| crystal | space group | system | theory | remark | result |
|---|---|---|---|---|---|
| Cu2CdSnTeSe3 | Cm | Pr on Cd's site, in the growth that favours it most | r2SCAN+rVV10 with HSE06 band edges | - | formation energy with Fermi level at valence band top (charge +1) 1.07 eV; formation energy with Fermi level at valence band top (charge 0) 1.66 eV; formation energy with Fermi level at valence band top (charge -1) 2.96 eV |
| Bi₂Te₂O₇ (010) surface | C2/m | terminated by Bi over 2 O | r²SCAN | - | outer atoms move out from slab middle (Bi) -0.19 Å |
| barium scandium oxide Ba₃Sc₄O₉ | R-3m | point defect Hᵢ | DD-RSH-CAM | - | transition level above valence band (+1/-1) 3.93 eV; transition level below conduction band (+1/-1) 2.17 eV |
| Ba₂SnS₃F₂ (011) surface | Pnma | terminated by Ba over S | r²SCAN | - | surface energy 0.38 J/m² |
| BaGeTeO₆ | P-6c2 | point defect Vac_Ba | r2SCAN with HSE06 band edges | - | transition level above valence band (-1/-2) 1.87 eV; transition level below conduction band (-1/-2) 3.08 eV |
| Ir₀.₂₅Pd₀.₇₅F₄ | Fdd2 | randomly substituted solid solution | r²SCAN | - | mean sizes of spin moments in atomic spheres (Ir) 0.52 μB |
| Be₂SnGeP₄ | I-4 | point defect Vac_Be, site 2c at 0 0.5 0.25 | DD-RSH-CAM | further charges may be stable | transition level above valence band (+2/+1) 0.43 eV; transition level below conduction band (+2/+1) 1.26 eV; transition level above valence band (+1/-2) 0.76 eV; transition level below conduction band (+1/-2) 0.93 eV |
| magnesium titanium fluoride MgTiF₆ | R-3 | (01-12) surface plane, terminated by F over 2 F | r²SCAN | - | outer atoms move out from slab middle (F) 0.07 Å |